Calculated properties

amorphous InGaZnO4 of low density (5.24 g/cm³), O atom (neighbours Ga at 1.75 Å (which has 3 O), Zn at 1.98 Å (5 O), Zn at 2.01 Å (4 O); 3.06 Å from the defect) at an O vacancy (charge +2; the missing O was bonded to 2 Ga and 1 Zn; nearest metals Ga at 2.3 Å, Ga at 2.8 Å, Zn at 3.4 Å and In at 4.0 Å) | LAK with a full core hole on r2SCAN geometries (remark: such values missed their lab check; a learned potential made the glass) | O K-edge absorption onset shift relative to the same atom without the defect -2.09 eV | defect-induced shift of the same atom's O K-edge absorption centroid -0.46 eV
amorphous InGaZnO_x (In/Ga/Zn molar ratio 4/1/1), O atom (neighbours In at 2.03 Å (which has 5 O), In at 2.11 Å (5 O), In at 2.19 Å (4 O); 2.59 Å from the defect) at an O vacancy (charge +2; the missing O was bonded to 3 In; nearest metals In at 2.3 Å, In at 2.5 Å, In at 2.8 Å, In at 3.0 Å and In at 3.1 Å) | r2SCAN with half a core hole (remark: such values missed their lab check; a learned potential made the glass) | O K-edge absorption onset shift relative to the same atom without the defect -0.17 eV | defect-induced shift of the same atom's O K-edge absorption centroid -0.36 eV
amorphous In-Zn oxide (In:Zn = 1:5), O atom (neighbours Zn at 1.94 Å (which has 4 O), Zn at 1.99 Å (4 O), Zn at 2.10 Å (5 O), In at 2.15 Å (6 O); 3.1 Å from the defect) at an O vacancy (charge +2; the missing O was bonded to 4 Zn; nearest metals Zn at 2.2 Å, Zn at 2.2 Å, Zn at 2.3 Å, Zn at 2.6 Å and In at 2.9 Å) | r2SCAN with a full core hole (remark: such values missed their lab check; a learned potential made the glass) | O K-edge absorption onset shift relative to the same atom without the defect -0.24 eV | defect-induced shift of the same atom's O K-edge absorption centroid -0.02 eV
amorphous InGaZnO_x (In/Ga/Zn molar ratio 1/1/2), O atom (neighbours Ga at 1.85 Å (which has 4 O), Zn at 1.99 Å (3 O), Zn at 2.07 Å (3 O), Zn at 2.10 Å (4 O); 2.45 Å from the defect) at an O vacancy (charge 0; the missing O was bonded to 1 Ga and 3 Zn; nearest metals Ga at 1.4 Å, Zn at 1.7 Å, Zn at 1.7 Å, Zn at 2.3 Å and Zn at 3.3 Å) | r2SCAN with a full core hole (remark: such values missed their lab check; a learned potential made the glass) | O K-edge absorption onset shift relative to the same atom without the defect -0.22 eV | defect-induced shift of the same atom's O K-edge absorption centroid -0.20 eV
amorphous InGaZnO_x (In/Ga/Zn molar ratio 2/3/1), O atom (neighbours Ga at 1.94 Å (which has 4 O), Ga at 2.00 Å (4 O), In at 2.16 Å (6 O), In at 2.52 Å (6 O); 1.98 Å from the defect) at an O vacancy (charge 0; the missing O was bonded to 1 In and 2 Ga; nearest metals In at 1.6 Å, Ga at 1.8 Å, Ga at 2.1 Å, In at 2.9 Å and In at 3.6 Å) | r2SCAN with half a core hole (remark: such values missed their lab check; a learned potential made the glass) | O K-edge absorption onset shift relative to the same atom without the defect -0.02 eV | defect-induced shift of the same atom's O K-edge absorption centroid 0.03 eV
amorphous In-Ga-Zn oxide (In:Ga:Zn = 1:3:6), O atom (neighbours Zn at 1.87 Å (which has 4 O), Zn at 1.97 Å (4 O), Zn at 2.03 Å (4 O), In at 2.23 Å (5 O); 3.72 Å from the defect) at an O vacancy (charge +2; the missing O was bonded to 1 In and 3 Zn; nearest metals Zn at 2.0 Å, Zn at 2.0 Å, In at 2.4 Å, Zn at 2.5 Å and Zn at 2.9 Å) | LAK with a full core hole on r2SCAN geometries (remark: such values missed their lab check; a learned potential made the glass) | O K-edge absorption onset shift relative to the same atom without the defect 0.21 eV | defect-induced shift of the same atom's O K-edge absorption centroid 0.03 eV
amorphous InGaZnO_x (In/Ga/Zn molar ratio 2/2/1), O atom (of a hydroxyl; neighbours Ga at 1.97 Å (which has 5 O), Ga at 1.99 Å (5 O), Zn at 2.37 Å (5 O); H at 0.990 Å; 0.99 Å from the defect) at interstitial H (charge +1; as a hydroxyl; nearest metals Ga at 2.3 Å, Ga at 2.5 Å, Ga at 2.5 Å, In at 2.6 Å and Zn at 3.0 Å) | LAK with a full core hole on r2SCAN geometries (remark: such values missed their lab check; a learned potential made the glass) | O K-edge absorption onset shift relative to the same atom without the defect 2.05 eV | defect-induced shift of the same atom's O K-edge absorption centroid 0.89 eV
amorphous InGaZnO_x (In/Ga/Zn molar ratio 1/4/1), O atom (neighbours Ga at 1.83 Å (which has 4 O), Ga at 1.86 Å (3 O), In at 2.21 Å (6 O); 2.3 Å from the defect) at an O vacancy (charge 0; the missing O was bonded to 3 Ga; nearest metals Ga at 1.6 Å, Ga at 1.7 Å, Ga at 2.4 Å, Ga at 2.8 Å and Ga at 3.2 Å) | r2SCAN with a full core hole (remark: such values missed their lab check; a learned potential made the glass) | O K-edge absorption onset shift relative to the same atom without the defect -0.22 eV | defect-induced shift of the same atom's O K-edge absorption centroid -0.27 eV